cubic AsIn [F$\bar{4}$3m], interstitial Li at the intrinsic stacking fault on (111), defect charge of +1
functional: r2SCAN (VASP)
remark: not checked against measurements; uncertain by about 0.005 eV from the potential step across the fault
segregation energy (on the lowest site in the fault, negative if bound, from the side of the polar fault on which the guest's energy is lower): 0.159 eV
segregation energy (on the lowest site near the fault, negative if bound, from the side of the polar fault on which the guest's energy is lower): -0.002 eV

Ni-terminated δ-Ni$_{2}$Si(100) with Pd substituted for one Si atom 3.1 Å below the surface, axes chosen so that b < a < c
functional: r2SCAN+rVV10 on rescaled rev-vdW-DF2 geometries
remark: the same calculation in rev-vdW-DF2 missed its lab check on pure metals; a whole plane shifted sideways, so it may depend on the slab's size
segregation energy (from the like site 3.5 Å deep, negative if this site is favored): 0.04 eV

cubic BP [F$\bar{4}$3m], C on P's site at the coherent twin boundary on (111), rotation-type twin, total supercell charge -1
functional: r2SCAN (VASP)
remark: not checked against measurements; uncertain by about 0.005 eV from the potential step across the fault
segregation energy (on the site nearest the fault plane, negative if bound, from the side of the polar fault on which the guest's energy is lower): 0.080 eV
segregation energy (on the lowest site near the fault, negative if bound, from the side of the polar fault on which the guest's energy is lower): 0.007 eV

hexagonal Os [P6$_{3}$/mmc], Co on Os's site at the I2 stacking fault on (0001)
functional: r2SCAN
remark: not checked against measurements; the reference site may not be converged
segregation energy (on the site nearest the fault plane, negative if bound): -0.148 eV